{"compound": "RbLiThSe3", "space_group": "Cmcm", "method": "r2SCAN + spin-orbit coupling", "r2SCAN gap with SOC [eV]": 2.79}
{"compound": "BaO13Ti6", "space_group": "P-1", "method": "r2SCAN", "hydrostatic pressure coefficient of the energy gap [meV/GPa]": -0.9, "computed derivative of the band gap with respect to ln V [eV]": 0.12, "computed dE_g^dir/d ln V [eV]": 0.14, "B [GPa]": 136}
{"compound": "eta-OTi3Zn3", "method": "r2SCAN", "n(Ti 3d) per atom summed over filled states": 3.0, "normalized first moment of the occupied Ti 3d projected density of states about E_F [eV]": -1.62, "n(Zn 3d) per atom summed over filled states": 9.9, "normalized first moment of the occupied Zn 3d projected density of states about E_F [eV]": -7.52, "n(O 2p) per atom summed over filled states": 4.9, "normalized first moment of the occupied O 2p projected density of states about E_F [eV]": -7.40}
{"compound": "C16H10BrN4O3Re", "space_group": "P-1", "method": "r2SCAN+rVV10", "computed band-gap energy [eV]": 2.34}
{"compound": "Ge2LiSr", "space_group": "Pnma", "method": "r2SCAN", "V/N [Å³/atom]": 23.1}
{"compound": "CoIr", "space_group": "P2/m", "system": "193Ir Mössbauer spectroscopy", "method": "r2SCAN", "site-averaged isomer shift δ_IS (rel. to Ir metal) [mm/s]": 0.58}
{"compound": "AgNiS4", "space_group": "P2/c", "method": "r2SCAN", "heat of formation [eV/atom]": -0.13}
{"compound": "Cu2Pd2Sb", "space_group": "R-3m", "method": "r2SCAN", "average partial charge on palladium by Bader partitioning [e]": -0.39, "average partial charge on copper by Bader partitioning [e]": 0.14, "average partial charge on antimony by Bader partitioning [e]": 0.49}